Fe1 Ni3 Pt1 Y1 (P-6m2, #187) | SevenNet-0 (machine-learned potential) (remark: doubtful: the cell and its end members may not have kept one structure) | mixing energy relative to YFeNi4 and YFePt4 in the P-6m2 structure: -33.38 meV per atom
Fe1 Ni2 Pt2 Y1 (Amm2, #38) | PBEsol (remark: doubtful: the cell and its end members may not have kept one structure) | mixing energy relative to YFeNi4 and YFePt4 in the P-6m2 structure: -109.7 meV per atom